Computed values

[RPBE] atomic F adsorbed on bare Ag(111), coverage 0.87 per nm²: shortest bond from adsorbate F to surface Ag = 2.37 Å